N on O's site near the interface of SiO2 on Si(001), 5.5 Å into the amorphous SiO2 from interface 2, at a site bonded to 2 Si by r²SCAN (remark: one site in one model; one charge is only metastable; the same calculation in HSE06 missed its lab check) -> transition level above valence band of Si (0/-1) -0.16 eV
H_i near the interfaces of HfO2 with a SiO2 interlayer on Si(110), 0.1 Å into the Si from interface 1, the upper (110) face of Si against SiO2, bonded to 1 O at charge +1, bonded to 1 Si at charge -1 by HSE06 (remark: one site in one model; a metastable level; its rebonding leaves an atom further out short of a bond; this method missed its lab check) -> transition level above valence band of Si (0/-1) 0.92 eV, transition level below conduction band of Si (0/-1) 0.21 eV, transition level above valence band of amorphous SiO2 (0/-1) 4.45 eV, transition level below conduction band of amorphous SiO2 (0/-1) 3.02 eV, transition level above valence band of amorphous HfO2 (0/-1) 3.77 eV, transition level below conduction band of amorphous HfO2 (0/-1) 1.78 eV
C_Si–H complex near the Si(001)/HfO2 interface, 3.2 Å into the Si from interface 1, the upper (001) face of Si against HfO2 by TASK (remark: one site in one model; a metastable level in HSE06; the same calculation in HSE06 missed its lab check) -> transition level above valence band of Si (0/-1) 0.53 eV